Simulation summary

PBEsol on HSE06 geometries gives the H–Ag complex (H<sub>i</sub>–Ag<sub>Si</sub>) in c-silicon (charge +1, spin 1/2, about C1 symmetry, nucleus: Ag with 1 H at 1.77 Å and 4 Si at 2.40 to 2.77 Å, part of the defect, 2.52 Å from the atom with the most spin) (remark: transition-metal guests' couplings missed their lab check) an isotropic ¹⁰⁷Ag hf constant of 4.01 MHz and a ¹⁰⁷Ag dipolar hyperfine coupling T (A<sub>∥</sub> = a<sub>iso</sub> + 2T) of -12.7 MHz.
PBEsol on HSE06 geometries predicts that an Ag-on-Zn substitution (Ag<sub>Zn</sub>) in wurtzite zinc(II) oxide (P6<sub>3</sub>mc, No. 186) (charge +1, spin 1, about Cs symmetry, nucleus: Ag with 4 O at 2.08 to 2.13 Å, part of the defect and with the most spin) (remark: transition-metal guests' couplings missed their lab check; the orbital term is left out, and may be large) has an isotropic ¹⁰⁷Ag hf constant of 27.9 MHz and a ¹⁰⁷Ag dipolar hyperfine coupling T (A<sub>∥</sub> = a<sub>iso</sub> + 2T) of -2.95 MHz.